Simulation summary

| Compound | Symmetry | System | Functional | Remark | Result |
|---|---|---|---|---|---|
| MnCo₃Ga₂ | P3̄m1 | P = 1.5 GPa | PBEsol | - | density of states within about 0.4 eV of the Fermi level 0.658 states/eV per atom; spin polarisation near the Fermi level 41.58 %; largest spin moment on one atom 2.681 μB |
| CuMoF₆ | R3̄ | - | N12 | - | density of states within about 0.4 eV of the Fermi level 0.546 states/eV per atom; spin polarisation near the Fermi level 94.98 %; largest spin moment on one atom 1.072 μB |
| In₆PSb₅ | Pmmm | - | WC | - | density of states within about 0.4 eV of the Fermi level 0.520 states/eV per atom |
| VMo₂Si₃C₆ | P3m1 | +2% strain applied along the [11̄00] axis | r²SCAN | - | density of states within about 0.4 eV of the Fermi level 0.298 states/eV per atom; energy relative to the unstrained cell 4.288 meV/atom; uniaxial stress, positive in tension 6.055 GPa |
| NbSe2 | P63/mmc | -3% biaxial strain in the (0001) plane | r²SCAN+D3(BJ) | - | density of states within about 0.4 eV of the Fermi level 0.565 states/eV per atom; energy relative to the unstrained cell 23.14 meV/atom; mean in-plane stress, positive in tension -6.070 GPa |
| Pt5SSe8Te | P3m1 | - | HSE06+D3(BJ) | doubtful | density of states within about 0.4 eV of the Fermi level 0.219 states/eV per atom |
| FeCd2SeTe2 | C2/m | on the lattice of FeGe2SeTe2 | PBEsol | doubtful: the cell's symmetry or starting geometry may have kept it from a lower structure | density of states within about 0.4 eV of the Fermi level 0.784 states/eV per atom; largest spin moment on one atom 2.656 μB |
| ScAuSn | Pnma | - | HSE06 | - | density of states within about 0.4 eV of the Fermi level 0.436 states/eV per atom |
| Ga₃B₅N₅P₃ | P3m1 | fixed Al₃B₅N₅P₃ cell | LDA | - | density of states within about 0.4 eV of the Fermi level 0.276 states/eV per atom |
| La₃YAu₄Ge₄ | C2/m | - | r²SCAN | - | density of states within about 0.4 eV of the Fermi level 0.408 states/eV per atom |
| LuCrO₄ | I4₁/amd | ferromagnetic order | PBEsol | - | density of states within about 0.4 eV of the Fermi level 0.407 states/eV per atom; spin polarisation near the Fermi level 92.69 %; largest spin moment on one atom 0.905 μB |
| NbSTe | F4̄3m | fixed PtSTe cell | mBEEF | - | density of states within about 0.4 eV of the Fermi level 0.624 states/eV per atom |
| La₄Pd₃Rh | Cm | Cm-ordered | r²SCAN+SOC | - | density of states within about 0.4 eV of the Fermi level 0.663 states/eV per atom |
| Cr₂Pd₃Pt₃ | Fmmm | alternating spin-up and spin-down (010) planes | PBEsol | - | density of states within about 0.4 eV of the Fermi level 1.323 states/eV per atom; largest spin moment on one atom 2.785 μB |
| Pt₂GaSn | Fdd2 | - | PBEsol | - | density of states within about 0.4 eV of the Fermi level 0.338 states/eV per atom; shear modulus (Hill average) 43.15 GPa; Young's modulus (Hill average) 117.5 GPa; Poisson's ratio (Hill average) 0.362; longitudinal speed of sound in a polycrystal 3.882 km/s; transverse speed of sound in a polycrystal 1.806 km/s |
| Ruddlesden–Popper Sr₄Cr₃O₁₀ | - | biaxial ε∥ = -0.8%, (001) plane | r²SCAN | not the ground state | density of states within about 0.4 eV of the Fermi level 0.456 states/eV per atom; spin polarisation near the Fermi level 99.93 %; largest spin moment on one atom 2.060 μB; energy relative to the unstrained cell -1.039 meV/atom; mean in-plane stress, positive in tension -0.442 GPa |
| BaIr₂In₉ | P6/mmm | - | r²SCAN | - | density of states within about 0.4 eV of the Fermi level 0.208 states/eV per atom |
| V₃Fe₂Co₃ | Pm | fixed Mn₃Fe₂Co₃ cell | PBEsol | - | density of states within about 0.4 eV of the Fermi level 1.258 states/eV per atom; largest spin moment on one atom 1.206 μB |
| InB₇P₆As₂ | P3m1 | - | r²SCAN | - | density of states within about 0.4 eV of the Fermi level 0.106 states/eV per atom |
| Pb₃Fe₂O₄Cl₂ | I4/mmm | - | r²SCAN+rVV10 | - | density of states within about 0.4 eV of the Fermi level 0.254 states/eV per atom; spin polarisation near the Fermi level -78.52 %; largest spin moment on one atom 3.588 μB |
| BaFeO2H | P4/mmm | spins parallel | r²SCAN | - | density of states within about 0.4 eV of the Fermi level 0.340 states/eV per atom; spin polarisation near the Fermi level -44.62 %; largest spin moment on one atom 3.578 μB |
| Hf₃TiP₄ | P6̄m2 | P6̄m2 ordered phase, 0% dissimilar pairs | PBEsol | - | density of states within about 0.4 eV of the Fermi level 0.302 states/eV per atom; energy relative to the P3m1 order 1.411 meV/atom |
| Sr2YScPd4Zn4 | C2/m | - | BLYP | - | density of states within about 0.4 eV of the Fermi level 0.600 states/eV per atom |
| HfSi₅C₃Ge₃ | P3m1 | - | PBEsol | doubtful | density of states within about 0.4 eV of the Fermi level 0.308 states/eV per atom |